First-principles data

Within rev-vdW-DF2 on r2SCAN+rVV10 geometries, one CO2 molecule in amorphous As2Se3 (at one cell's bottleneck, centred 1.46 Å from the nearest atom of the undisturbed glass, closest contact C to Se 2.87 Å) (remark: not checked against measurements; a learned potential made the glass; a lower path may be missing; the top is approximate, as no saddle converged) is found to have a permeation activation energy EP (maximum along the most favorable pathway through the glass, measured from the free gas) of 0.84 eV and a bottleneck energy of the easiest diffusion path through the glass, relative to the most stable site of 1.03 eV.
One impact of a neutral 25 eV F atom on clean Si(100) surface with the p(2×2) buckled-dimer reconstruction (perpendicular impact on a slab at 0 K, lateral offsets of 1.79 Å from an uppermost Si and 0.84 Å from Si lying 1.4 Å below the top, depth positive below the highest host atom) was studied in r2SCAN molecular dynamics (remark: one trajectory, not a mean), where its projectile–nearest-atom separation at 22.6 fs equals 1.22 Å, its projectile–nearest-atom separation at 24 fs equals 1.27 Å, its projectile–nearest-atom separation at 62.9 fs equals 1.88 Å, its projectile–nearest-atom separation at 183.7 fs equals 1.73 Å, its projectile–nearest-atom separation at 401.8 fs equals 1.86 Å and its projectile–nearest-atom separation at 560.2 fs equals 1.57 Å.
Within harmonic transition-state theory on rev-vdW-DF2, CH₃CH₂I(ads) → CH₃CHI(ads) + H(ads) on Ru(0001) at a CO precoverage of 9.8 nm⁻² (slab cell with a surface area of 1.02 nm²) (remark: this method missed its lab check on clean surfaces' barriers; any barrier to entering the layer is left out; further bonds break past the saddle) is found to have a log10(sr) at 300 °C, with sr the reactive sticking coefficient without blocking by the layer of -2.5.
Antisite antimony on the gallium sublattice in GaSb (total spin moment of 0 μB in the +2 charge state and 1 μB in the +1 charge state) was studied in DD-r2SCAN (remark: such values missed their lab check), where its emission FWHM at 0 K for electron capture in charge state +2 equals 0.08 eV and its spectral width of the emission at T = 0 K (h⁺ capture, initial q = +1) equals 0.08 eV.